DFT results

Calculations on HfO2: monoclinic HfO2 with 1 C, 1 N and 1 H added, and 1 O removed, structure 5a6667 with PBEsol yield an energy from the start of -1.10 eV.
Calculations on Si: silicon with 2 Sn added and 3 Si removed, structure bd485e with PBEsol yield an energy from the start of 0.00 eV.
With PBEsol, we obtain for WS2: monolayer WS2 with 3 S removed, structure feefbb an energy from the start of -0.03 eV.
Calculations on Al2O3: α-Al2O3 with 4 N added and 2 O removed, in charge state −2, structure 72e191 with PBEsol yield an energy from the start of -2.48 eV.
Calculations on SiO2: α-quartz with 2 N and 1 O added, structure 7c0c7b with PBEsol yield an energy from the start of -1.36 eV.
With PBEsol, we obtain for GaAs: GaAs with 3 As removed, in charge state −1, structure 9ea976 an energy from the start of -0.80 eV.
Calculations on SiC: 4H-SiC with 3 O added and 1 C removed, in charge state +2, structure 68df30 with PBEsol yield an energy from the start of -1.61 eV.
With DFT (r2SCAN), we obtain for ZrO2: monoclinic ZrO2 with 2 N and 3 H added, in charge state +1, structure 8343ca an energy from the start of -1.44 eV.